DFT results

formula & symmetry & method & result \\
\hline
NiPtLi12 & P2/m & PET-OMat-S (machine-learned potential) & Hill shear modulus 6.83 GPa; Hill-averaged Young's modulus 18.71 GPa; largest normal-mode wavenumber at the simulation cell's Brillouin-zone center 401.4 cm^-1; mixing energy relative to NiLi6 and PtLi6 in the R-3m structure 0.477 meV per atom; Poisson's ratio νH in the Hill approximation 0.369; longitudinal sound velocity vl (polycrystalline) 3.615 km/s \\
PtAg3 & C2/m, monoclinic & PET-MAD-S 1.6 (machine-learned potential) & Hill shear modulus 34.22 GPa; Hill-averaged Young's modulus 93.56 GPa; Poisson's ratio νH in the Hill approximation 0.367; longitudinal sound velocity vl (polycrystalline) 3.558 km/s; polycrystalline transverse sound velocity 1.631 km/s; Debye characteristic temperature from elastic data 213.9 K \\
Nb4Pd4Si3Ge & Pm, monoclinic & PET-OMat-S (machine-learned potential) & Hill shear modulus 78.77 GPa; Hill-averaged Young's modulus 207.1 GPa; largest normal-mode wavenumber at the simulation cell's Brillouin-zone center 372.5 cm^-1; mixing energy relative to NbPdSi and NbPdGe in the Pnma structure 0.234 meV per atom; Poisson's ratio νH in the Hill approximation 0.314; longitudinal sound velocity vl (polycrystalline) 5.849 km/s \\
LiAg4Cu & Amm2, orthorhombic & PET-MAD-S 1.6 (machine-learned potential) & Hill shear modulus 27.56 GPa; Hill-averaged Young's modulus 74.23 GPa; largest normal-mode wavenumber at the simulation cell's Brillouin-zone center 316.9 cm^-1; Poisson's ratio νH in the Hill approximation 0.347; longitudinal sound velocity vl (polycrystalline) 3.682 km/s; polycrystalline transverse sound velocity 1.782 km/s \\
Cd4Hg4Se2TeS5 & Cm, monoclinic & Stillinger-Weber (force field) & Hill shear modulus 27.70 GPa; Hill-averaged Young's modulus 71.60 GPa; largest normal-mode wavenumber at the simulation cell's Brillouin-zone center 357.6 cm^-1; mixing energy relative to Cd2Hg2SeTe3 and Cd2Hg2SeS3 in the P3m1 structure 5.994 meV per atom; Poisson's ratio νH in the Hill approximation 0.292; longitudinal sound velocity vl (polycrystalline) 3.782 km/s \\
Mg3Ir2PtIn3 & P-62m, hexagonal & PET-OMat-S (machine-learned potential) & Hill shear modulus 34.95 GPa; Hill-averaged Young's modulus 93.64 GPa; C11 170.2 GPa; C12 87.18 GPa; C13 77.67 GPa; C33 97.61 GPa \\
Fe2Pt2Cu3Ni3 & Pm, monoclinic & MACE-MPA-0 (machine-learned potential) & Hill shear modulus 70.88 GPa; Hill-averaged Young's modulus 186.9 GPa; largest normal-mode wavenumber at the simulation cell's Brillouin-zone center 256.0 cm^-1; mixing energy relative to FePtNi3 and FePtCu3 in the R3m structure 6.265 meV per atom; Poisson's ratio νH in the Hill approximation 0.318; longitudinal sound velocity vl (polycrystalline) 4.850 km/s \\
CoPt2Cu & R-3m, rhombohedral & PET-OMat-S (machine-learned potential) & Hill shear modulus 81.73 GPa; Hill-averaged Young's modulus 215.4 GPa; C11 339.5 GPa; C12 135.0 GPa; C13 123.3 GPa; C33 328.9 GPa \\
Ni2AuCu8 & C2/m, monoclinic & EAM (force field) & Hill shear modulus 40.83 GPa; Hill-averaged Young's modulus 109.2 GPa; Poisson's ratio νH in the Hill approximation 0.338; longitudinal sound velocity vl (polycrystalline) 4.032 km/s; polycrystalline transverse sound velocity 1.996 km/s; Debye characteristic temperature from elastic data 290.4 K \\
ThPt2Si2 & Fmmm, orthorhombic & SevenNet-l3i5 (machine-learned potential) & Hill shear modulus 43.43 GPa; Hill-averaged Young's modulus 119.1 GPa; C11 197.3 GPa; C12 98.37 GPa; C13 150.5 GPa; C33 248.3 GPa \\
MgRh4Ge6 & I-42m, tetragonal & PET-OMAD-S (machine-learned potential) & Hill shear modulus 55.67 GPa; Hill-averaged Young's modulus 147.5 GPa; C11 228.9 GPa; C12 91.67 GPa; C13 93.58 GPa; C33 247.5 GPa \\
Ba3Si2GeO9 & R-3m, rhombohedral & SevenNet-0 (machine-learned potential) & Hill shear modulus 65.27 GPa; Hill-averaged Young's modulus 165.2 GPa; C11 206.2 GPa; C12 85.03 GPa; C13 40.87 GPa; C33 315.1 GPa \\
CuHgInTe3 & Cm, monoclinic & DFT-PBEsol & Hill shear modulus 18.01 GPa; Hill-averaged Young's modulus 47.96 GPa; Poisson's ratio νH in the Hill approximation 0.331; longitudinal sound velocity vl (polycrystalline) 3.247 km/s; polycrystalline transverse sound velocity 1.631 km/s; Debye characteristic temperature from elastic data 173.1 K \\
RbIrPoO6 & P312 & DFT-PBEsol & Hill shear modulus 18.76 GPa; Hill-averaged Young's modulus 49.32 GPa; C11 119.6 GPa; C12 70.66 GPa; C13 17.87 GPa; C33 38.30 GPa \\
Sr4Au2N & I4/mmm, tetragonal & SevenNet-0 (machine-learned potential) & Hill shear modulus 14.01 GPa; Hill-averaged Young's modulus 36.65 GPa; C11 52.26 GPa; C12 14.74 GPa; C13 24.55 GPa; C33 55.55 GPa \\
YIr2P2 & P4/nmm, tetragonal & PET-MAD-S 1.6 (machine-learned potential) & Hill shear modulus 72.74 GPa; Hill-averaged Young's modulus 191.8 GPa; C11 246.3 GPa; C12 131.8 GPa; C13 137.8 GPa; C33 278.7 GPa \\
Ag4Zn2TiGeSe8 & C2, monoclinic & PET-MAD-S 1.6 (machine-learned potential) & Hill shear modulus 13.56 GPa; Hill-averaged Young's modulus 37.43 GPa; largest normal-mode wavenumber at the simulation cell's Brillouin-zone center 315.8 cm^-1; mixing energy relative to Ag2ZnGeSe4 and Ag2ZnTiSe4 in the I-4 structure -1.034 meV per atom; Poisson's ratio νH in the Hill approximation 0.380; longitudinal sound velocity vl (polycrystalline) 3.576 km/s \\
MnFe7 & I4/mmm & MEAM (force field) & Hill shear modulus 83.45 GPa; Hill-averaged Young's modulus 214.2 GPa; C11 294.3 GPa; C12 68.41 GPa; C13 130.5 GPa; C33 235.0 GPa \\
Sc8Rh4Co2NiPd & P2/m, monoclinic & PET-OMat-S (machine-learned potential) & Hill shear modulus 43.75 GPa; Hill-averaged Young's modulus 117.0 GPa; largest normal-mode wavenumber at the simulation cell's Brillouin-zone center 298.5 cm^-1; mixing energy relative to Sc4Rh2CoPd and Sc4Rh2CoNi in the R-3m structure 0.120 meV per atom; Poisson's ratio νH in the Hill approximation 0.337; longitudinal sound velocity vl (polycrystalline) 5.194 km/s \\
Cd2Sn2PAs3 & C2 & SevenNet-0 (machine-learned potential) & Hill shear modulus 14.00 GPa; Hill-averaged Young's modulus 38.17 GPa; Poisson's ratio νH in the Hill approximation 0.364; longitudinal sound velocity vl (polycrystalline) 3.535 km/s; polycrystalline transverse sound velocity 1.636 km/s; Debye characteristic temperature from elastic data 179.6 K \\
Ga2AlAsTe3 & Cm, monoclinic & MACE-MPA-0 (machine-learned potential) & Hill shear modulus 19.62 GPa; Hill-averaged Young's modulus 49.78 GPa; Poisson's ratio νH in the Hill approximation 0.268; longitudinal sound velocity vl (polycrystalline) 3.528 km/s; polycrystalline transverse sound velocity 1.986 km/s; Debye characteristic temperature from elastic data 212.3 K \\
MnCo3Ni3 & P63/m, hexagonal & SevenNet-0 (machine-learned potential) & Hill shear modulus 65.60 GPa; Hill-averaged Young's modulus 172.6 GPa; C11 240.8 GPa; C12 129.2 GPa; C13 96.40 GPa; C33 274.8 GPa \\
Pd2AgCu3 & P4/mmm, tetragonal & PET-OMat-S (machine-learned potential) & Hill shear modulus 35.15 GPa; Hill-averaged Young's modulus 97.06 GPa; C11 143.4 GPa; C12 133.3 GPa; C13 128.2 GPa; C33 151.9 GPa \\
Ag2HgSnS3Te & Cm & PET-OMAD-S+D3(BJ) (machine-learned potential) & Hill shear modulus 12.45 GPa; Hill-averaged Young's modulus 33.97 GPa; Poisson's ratio νH in the Hill approximation 0.364; longitudinal sound velocity vl (polycrystalline) 3.009 km/s; polycrystalline transverse sound velocity 1.393 km/s; Debye characteristic temperature from elastic data 160.7 K \\